Simulation summary

## a hole in rutile SnO2
Our DFT code (PBEsol+U) results
self-trapping energy E<sub>ST</sub>: 1.00 eV
migration energy E<sub>m</sub>: 0.484 eV
optical trap energy: 2.48 eV

## h⁺ in Ga<sub>2</sub>O<sub>3</sub> (corundum) at +3% and −1.8% strain
Our DFT code (PBEsol with a tuned U) results
self-trapping energy E<sub>ST</sub>: 0.546 eV
migration energy E<sub>m</sub>: 0.402 eV
optical trap energy: 2.20 eV

## hole in zircon HfSiO4
VASP (tuned hybrid, single points) results
self-trapping energy E<sub>ST</sub>: 0.451 eV
migration energy E<sub>m</sub>: 0.295 eV
optical trap energy: 2.07 eV